First-principles data

## Cu<sub>2</sub>AgInTiSe<sub>4</sub> (P-42m)
AK13 results
remark: doubtful
hole mass (harmonic mean over directions): 1.057 m_e

## W<sub>2</sub>CrSe<sub>4</sub>Te<sub>2</sub> (P3m1)
rev-vdW-DF2 results
hole mass (harmonic mean over directions): 1.528 m_e

## Y<sub>2</sub>ScGaN<sub>4</sub> (Cmmm)
DFT-r2SCAN results
hole mass (harmonic mean over directions): 0.365 m_e
shear modulus (Hill average): 100.5 GPa
Young's modulus (Hill average): 252.5 GPa
Poisson's ratio (Hill average): 0.256
longitudinal speed of sound in a polycrystal: 7.403 km/s

## CI<sub>3</sub>F (Pnma)
rVV10 results
remark: doubtful
hole mass (harmonic mean over directions): 1.055 m_e

## CsYCdCl<sub>6</sub> (P312)
DFT-PBEsol results
remark: doubtful
hole mass (harmonic mean over directions): 5.564 m_e

## HgIn<sub>2</sub>PbI<sub>3</sub>Cl (P1), P1 chemical order, 40% hetero-pairs
WC results
hole mass (harmonic mean over directions): 0.517 m_e

## C<sub>30</sub>H<sub>18</sub> (C2/c)
rVV10 results
hole mass (harmonic mean over directions): 1.630 m_e

## ilmenite-type MgGeO<sub>3</sub>, -1% [1-100] uniaxial strain
mBJ results
remark: doubtful
hole mass (harmonic mean over directions): 1.954 m_e

## MgZn<sub>5</sub>Se<sub>2</sub>Te<sub>4</sub> (P3m1)
DFT-PBEsol results
hole mass (harmonic mean over directions): 0.285 m_e

## MgC<sub>4</sub>O<sub>4</sub> (I4<sub>1</sub>/amd)
MS0 results
hole mass (harmonic mean over directions): 3.299 m_e

## LaCuF<sub>6</sub> (R-3m)
MS-PBEl results
remark: doubtful
hole mass (harmonic mean over directions): 1.484 m_e

## demicheleite-(I) (BiSI)
DFT (LDA) results
hole mass (harmonic mean over directions): 0.627 m_e

## SrMnTeO<sub>6</sub> (P312)
r2SCAN+rVV10 results
hole mass (harmonic mean over directions): 2.736 m_e
largest spin moment on one atom: 2.629 μB

## SbSe<sub>2</sub> (C2/m)
DFT (LDA) results
hole mass (harmonic mean over directions): 0.224 m_e

## C3H3BrN2O3 (P21/m)
r2SCAN+rVV10 results
hole mass (harmonic mean over directions): 2.682 m_e

## YGaCl6 (R-3)
optB88-vdW results
remark: doubtful
hole mass (harmonic mean over directions): 1.090 m_e